Computed values

An O atom (neighbours Zn at 1.91 Å (which has 4 O), Zn at 1.91 Å (4 O), In at 2.06 Å (4 O); H at 2.27 Å; 2.27 Å from the defect) at interstitial H (charge 0; as H on metal; nearest metals Zn at 1.7 Å, In at 2.4 Å, Zn at 2.7 Å, Zn at 3.0 Å and Zn at 3.8 Å) in low-density non-crystalline InGaZnO4 (mass density 5.53 g/cm³) was studied in HSE06 on r2SCAN geometries (remark: a learned potential made the glass; the structure isn't a minimum in HSE06; this form is never the stable one in HSE06), where its Fermi contact coupling A_iso of ¹⁷O equals -43.0 MHz, its smallest-magnitude principal value of the ¹⁷O hyperfine tensor equals -25.1 MHz, its principal value of A(¹⁷O) with the second-largest magnitude equals -26.4 MHz and its ¹⁷O HFC tensor principal value of greatest magnitude equals -77.3 MHz.